Calculated properties

interstitial hydrogen near the SiO2-on-Si0.5Ge0.5(001) interface, Si0.5Ge0.5 strained to Si, 5.6 Å into the amorphous SiO2 from interface 1, bonded to 1 O at charge +1, bonded to 1 Si at charge -1 by HSE06 hybrid DFT (remark: one site in one model; one charge is only metastable; this method missed its lab check) -> Fermi level position above the Si0.5Ge0.5 VBM where the stable charge state changes between +1 and 0 1.11 eV, E_CBM(Si0.5Ge0.5) − ε(+1/0) -0.37 eV, (+1/0) charge transition level above the VBM of amorphous SiO2 5.43 eV, (+1/0) charge transition level below the CBM of amorphous SiO2 2.04 eV
Si vacancy near the heterointerface of Si0.5Ge0.5 coherently grown on Si(001), 0.7 Å into the Si from interface 1, at a site bonded to 1 Ge + 3 Si by r2SCAN meta-GGA (remark: one site in one model; one charge is only metastable; a nearby site is lower; a lower state of another sort isn't counted; the same calculation in HSE06 missed its lab check) -> Fermi level position above the Si0.5Ge0.5 VBM where the stable charge state changes between +1 and 0 -0.35 eV